Al_N in the TiN(001)/m-HfO2(010)/TiN(001) stack with 7.5 excess O per nm², electrode plane in contact with the oxide, interface 1, first shell of 5 Ti, defect coverage 9.4×10¹³ cm⁻²; r2SCAN (remark: one site in one model; the defect moves or rebonds away from this site; includes another atom's leaving its site); Al–O bond length, the shortest bond of the Al atom 1.85 angstrom; Bader partial charge of Al 2.54 e